First-principles data

crystal	symmetry	system	theory	result
rhombohedral Co₄NiCu₂	R3m	-	MACE-MPA-0 (machine-learned potential)	G_H 88.22 GPa; polycrystalline Young's modulus (Hill) 228.7 GPa; second-order elastic constant C11 343.0 GPa; second-order elastic constant C12 140.9 GPa; second-order elastic constant C13 94.13 GPa; second-order elastic constant C33 339.0 GPa
monoclinic AgMnBr₃	C2/m	(110) surface plane, thickness t = 11.5 Å	SOGGA	IP 6.19 eV
tetragonal Zr₈Sn	I4/mmm	-	DFT-PBEsol	density of states N(E) averaged over approximately E_F ± 0.2 eV 0.986 states/eV per atom; G_H 38.61 GPa; polycrystalline Young's modulus (Hill) 103.0 GPa; second-order elastic constant C11 151.8 GPa; second-order elastic constant C12 76.97 GPa; second-order elastic constant C13 87.77 GPa
cubic HfPtNi₄	F4̄3m	-	PBEsol+SOC	density of states N(E) averaged over approximately E_F ± 0.4 eV 1.133 states/eV per atom